Computed values

Task: estimate the transition-state theory on RPBE//r2SCAN+rVV10 result for the reaction O-H* + ZnEt2 → O-ZnEt* + C2H6 (first ligand exchange) on α-cristobalite SiO2(101) with 2.4 OSiMe3 and 2.4 OH per nm² (in-plane supercell area of 1.63 nm²) (remark: r2SCAN+rVV10 missed its lab check on barriers).
Answer: log10 of the reaction rate per free site (s⁻¹) from the gas phase at 1 Torr and 100 °C -27.1, log10 of the reaction rate per free site (s⁻¹) from the gas phase at 1 Torr and 200 °C -21.5, log10 of the reaction rate per free site (s⁻¹) from the gas phase at 1 Torr and 300 °C -17.9 and log10 of the reaction rate per free site (s⁻¹) from the gas phase at 1 Torr and 400 °C -15.3

Task: estimate the transition-state theory on rev-vdW-DF2//r2SCAN+rVV10 result for the etch step (*Ge)2(*GeI)GeI + HCl(g) → (*Ge)2GeICl + *GeHI (HCl breaking the Ge-Ge dimer bond) on Ge(100)-(2×1), with one I on each dimer atom (1.28 nm² cell) (remark: r2SCAN+rVV10 missed its lab check on barriers).
Answer: log10 of the reaction rate per free site in s⁻¹ from the gas phase at 1 Torr and 25 °C -25.7, log10 of the reaction rate per free site in s⁻¹ from the gas phase at 1 Torr and 250 °C -13.6, log10 of the reaction rate per free site in s⁻¹ from the gas phase at 1 Torr and 600 °C -6.9, decadic logarithm of the barrier-crossing rate constant in s⁻¹ from the adsorbed state at 25 °C -20.1 and decadic logarithm of the barrier-crossing rate constant in s⁻¹ from the adsorbed state at 250 °C -6.9